| Formula | Space group | System | Functional | Remark | Electron affinity [eV] | observed |
|---|---|---|---|---|---|---|
| Cd2MgSe3(100) surface | I-4m2, No. 119 | 10.7 Å slab | HSE06@PBE | - | 3.94 | - |
| CaGaGeH(11-20) surface | P3m1, No. 156 | 4.2 Å slab | HSE06@PBE | - | 3.18 | - |
| ZrSnS2Se2 | P2/m, No. 10 | 2D form, 1L | r2SCAN+rVV10 | - | 6.26 | - |
| Mg2Sn | - | (111) film, about 12 Å thick | PW91 | - | 3.28 | - |
| ordered Hf0.5Ti0.5O2(100) surface | I-4m2, No. 119 | 3.9 Å slab | HSEsol | - | 2.90 | - |
| Si(001) surface | C2/m, No. 12 | 14.1 Å film with H-terminated surfaces | TPSS | - | 4.00 | - |
| orthorhombic MgSiN2 | Pna21 | (100) surface, 10.6 Å film | PBE+D3 | - | 2.33 | - |
| ordered InP0.8As0.2(100) surface | Imm2, No. 44 | 4.2 Å slab | PBE | - | 3.56 | - |
| GaSe | - | Te substituting for Se (TeSe) in a sheet, substituted fraction x = 1/18 | r²SCAN | doubtful | 3.64 | - |
| B2 KCl(110) surface | Pm-3m, No. 221 | 16.3 Å slab | PBE+D4 | - | 1.16 | KCl (Fm-3m): electron affinity 0.38 eV (single crystal, additively coloured crystal with K colloids, 300-450 C, assuming metal work function 2.2 eV, electronic conductivity temperature dependence) |
| Na2HCl | - | (11-20)-cut slab, film thickness ~7 Å, {110}-oriented with respect to the parent cubic axes | PBEsol | - | 1.46 | - |
| Al2O3(11-20) surface | R3m, No. 160 | 7.6 Å slab | HSE06@PBE | - | 3.07 | Al2O3 (phase not stated): electron affinity 1 eV |